Q: What does PET-OMat-S (machine-learned potential) give for MgInAsSe (R3m)?
A: The average volume per atom is 28.6 Å^3/atom.